Sc<sub>5</sub>Te in #123 | r²SCAN | energy of formation -0.38 eV/atom
Au<sub>2</sub>Sn<sub>3</sub> in #194 | r²SCAN+rVV10 | net moment 0.00 μB/atom
Gd<sub>2</sub>OsAg in #123 | r²SCAN | net moment 3.61 μB/atom
Pb7GaTi8O24 in P4mm | r²SCAN | density 7.14 g/cm³ | energy above competing phases 52 meV/atom | cohesive energy 5.73 eV/atom
NaFeMo2O8 in C2/c | r²SCAN+U | computed least direct gap 2.81 eV
Ba<sub>4</sub>Zr<sub>3</sub>O<sub>10</sub> in #139 | r²SCAN+rVV10 | energy of formation -3.59 eV/atom
Ca<sub>2</sub>PdZn<sub>2</sub> in #71 | r²SCAN+rVV10 | net moment 0.00 μB/atom
AgAsSe in #62 | r²SCAN | shear modulus 11 GPa | Young's modulus 30 GPa